| compound | symmetry | case | method | mean surface energy γ of the equilibrium morphology (slabs relaxed by ML force field, not by DFT) [J m⁻²] | fractional contribution of the dominant facet family to the Wulff surface area, using MLFF-relaxed rather than DFT-relaxed slabs [%] | Wulff shape flatness (MLIP-relaxed slabs, no DFT relaxation) | equilibrium crystal shape (ECS) elongation from MLFF-relaxed slabs without DFT relaxation | sphericity Ψ of the Wulff construction from slabs optimized with a machine-learned interatomic potential and not with DFT | proportion of the equilibrium habit covered by {001} faces, based on MLP-relaxed slabs without DFT re-relaxation [%] |
|---|---|---|---|---|---|---|---|---|---|
| CaAl2Si2 (calcium aluminum silicide) | No. 164 | face: (0 0 1) | a learned potential, on slabs that it relaxed and DFT didn't | 0.85 | 81 | 1 | 1.06 | 0.86 | 13 |